Task: estimate the DFT (r2SCAN) result for W impurity at the Σ5 (210)[001] symmetric tilt grain boundary in face-centered cubic Rh (on a Rh site at a distance of 3.7 Å from the grain boundary plane, 1 solute atom per 0.81 nm² of boundary) (remark: this method missed its lab check).
Answer: segregation energy from a substitutional site in bulk Rh (negative if bound) 0.11 eV